Q: What does RPBE ΔSCF on r2SCAN+rVV10 geometries give for a C atom (bonded to 3 H and C; one of 3 alike) of intact adsorbed (2,4-dimethylpentadienyl)(ethylcyclopentadienyl)ruthenium on clean (0001) surface of ruthenium (surface coverage 0.99 nm⁻²) (remark: not checked against measurements; partly dissociated, with a bond stretched by over 18%)?
A: The core-level C 1s binding-energy shift (relative to C bonded to 3 H and C in gaseous Ru(EtCp)(dmpd), 1.51 Å from its heavy neighbour, after adding the adsorbate-free surface's work function) is -0.31 eV.